Calculated properties

r²SCAN+rVV10 predicts that the Na(111)/NiSb(10-10) interface has a work of separation W_sep of 1.36 J/m^2, a shortest interatomic distance across the interface of 2.78 Å and a work function difference (Na minus NiSb) of -2.10 eV.